Simulation summary

gas-phase reaction GeEt3 → GeEt2 + Et by ωB97M-V//PBE0-D3(BJ) → ΔH$_{diss}$(298 K) of the bond 187.3 kJ/mol, ΔG (298 K, 1 bar) 131 kJ/mol, ΔG (500 K, 1 bar) 92 kJ/mol, ΔG (700 K, 1 bar) 54 kJ/mol
the gas-phase reaction AlMe(OMe)2 → Al(OMe)2 + Me by r²SCAN-D4//PBE0-D3(BJ) (remark: not checked against measurements) → ΔH$_{diss}$(298 K) of the bond 326.4 kJ/mol
the gas-phase reaction Cr(CO)6 → Cr(CO)5 + CO by ωB97M-V//PBE0-D3(BJ) (remark: this method missed its lab check) → ΔH$_{diss}$(298 K) of the bond 162.0 kJ/mol, ΔG (298 K, 1 bar) 110 kJ/mol, ΔG (500 K, 1 bar) 74 kJ/mol, ΔG (700 K, 1 bar) 39 kJ/mol
gas-phase reaction Pt(C5Me5)Me3 → Pt(C5Me5)Me2 + Me by r²SCAN-D4//PBE0-D3(BJ) (remark: not checked against measurements) → ΔH$_{diss}$(298 K) of the bond 197.9 kJ/mol
gas-phase reaction Rh(acac)(cod) → Rh(cod) + acac, acac: acetylacetonato, cod: 1,5-cyclooctadiene by CCSD(T)//PBE0-D3(BJ) (remark: not checked against measurements) → ΔH$_{diss}$(298 K) of the bond 435.0 kJ/mol
gas-phase reaction Sn(nacnac)2 → Sn(nacnac) + nacnac, nacnac: N,N'-dimethyl-2,4-pentanediiminato by ωB97M-V//PBE0-D3(BJ) (remark: not checked against measurements) → ΔH$_{diss}$(298 K) of the bond 298.2 kJ/mol, ΔG (298 K, 1 bar) 225 kJ/mol, ΔG (500 K, 1 bar) 176 kJ/mol, ΔG (700 K, 1 bar) 129 kJ/mol
gas-phase reaction Pt(CO)3(PF3) → Pt(CO)3 + PF3 by CCSD(T)//PBE0-D3(BJ) (remark: not checked against measurements) → ΔH$_{diss}$(298 K) of the bond 74.7 kJ/mol
gas-phase reaction SnCpMe3 → SnMe3 + Cp by CCSD(T)//PBE0-D3(BJ) (remark: not checked against measurements) → ΔH$_{diss}$(298 K) of the bond 248.5 kJ/mol
gas-phase reaction GeMe3I → GeMe2I + Me by ωB97M(2)//PBE0-D3(BJ) → ΔH$_{diss}$(298 K) of the bond 335.8 kJ/mol
gas-phase reaction Co(acac)(C2H4)2 → Co(acac)(C2H4) + C2H4, acac: acetylacetonato by PBE0-D3(BJ) (remark: this method missed its lab check; a ground state's spin is unsure) → ΔH$_{diss}$(298 K) of the bond 55.5 kJ/mol, ΔS of reaction at T = 298 K and p = 1 bar 165 J/(mol K)
gas-phase reaction Ti(NEt2)(OMe)3 → Ti(OMe)3 + NEt2 by r²SCAN-D4//PBE0-D3(BJ) (remark: not checked against measurements) → ΔH$_{diss}$(298 K) of the bond 290.3 kJ/mol
gas-phase reaction ZrCl3(OCH2CF3) → ZrCl3 + OCH2CF3 by r²SCAN-D4//PBE0-D3(BJ) (remark: not checked against measurements) → ΔH$_{diss}$(298 K) of the bond 466.8 kJ/mol
gas-phase reaction AsH2Ph → AsH2 + Ph by r²SCAN-D4//PBE0-D3(BJ) (remark: not checked against measurements) → ΔH$_{diss}$(298 K) of the bond 280.9 kJ/mol
gas-phase reaction SiF3I → SiF3 + I by ωB97M(2)//PBE0-D3(BJ) → ΔH$_{diss}$(298 K) of the bond 329.5 kJ/mol
the gas-phase reaction PMe2Br → PMe2 + Br by ωB97M(2)//PBE0-D3(BJ) → ΔH$_{diss}$(298 K) of the bond 297.0 kJ/mol
gas-phase reaction WF5(OiPr) → WF5 + OiPr by CCSD(T)//PBE0-D3(BJ) (remark: not checked against measurements) → ΔH$_{diss}$(298 K) of the bond 405.3 kJ/mol
gas-phase reaction GeF4(PH3) → GeF4 + PH3 by ωB97M(2)//PBE0-D3(BJ) (remark: not checked against measurements) → ΔH$_{diss}$(298 K) of the bond 5.7 kJ/mol
gas-phase reaction As(SMe)3 → As(SMe)2 + SMe by PBE0-D3(BJ) (remark: not checked against measurements) → ΔH$_{diss}$(298 K) of the bond 237.4 kJ/mol, ΔS of reaction at T = 298 K and p = 1 bar 176 J/(mol K)
gas-phase reaction Ge(SiCl3)Cl3 → GeCl3 + SiCl3 by r²SCAN-D4//PBE0-D3(BJ) → ΔH$_{diss}$(298 K) of the bond 257.4 kJ/mol
the gas-phase reaction RhCp(CO)(CNMe) → RhCp(CO) + CNMe, CNMe: methyl isocyanide by ωB97M(2)//PBE0-D3(BJ) (remark: not checked against measurements; a ground state's spin is unsure) → ΔH$_{diss}$(298 K) of the bond 241.2 kJ/mol
gas-phase reaction InMe2(SiMe3) → InMe2 + SiMe3 by r²SCAN-D4//PBE0-D3(BJ) (remark: not checked against measurements) → ΔH$_{diss}$(298 K) of the bond 232.5 kJ/mol
gas-phase reaction GaHMe2 → GaHMe + Me by ωB97M(2)//PBE0-D3(BJ) (remark: not checked against measurements) → ΔH$_{diss}$(298 K) of the bond 321.7 kJ/mol
gas-phase reaction Ru(C4H6)(CO)3 → Ru(CO)3 + butadiene, C4H6: butadiene by CCSD(T)//PBE0-D3(BJ) (remark: not checked against measurements) → ΔH$_{diss}$(298 K) of the bond 281.3 kJ/mol
gas-phase reaction ZnH(NEtMe) → Zn(NEtMe) + H by ωB97M-V//PBE0-D3(BJ) → ΔH$_{diss}$(298 K) of the bond 347.4 kJ/mol, ΔG (298 K, 1 bar) 312 kJ/mol, ΔG (500 K, 1 bar) 287 kJ/mol, ΔG (700 K, 1 bar) 261 kJ/mol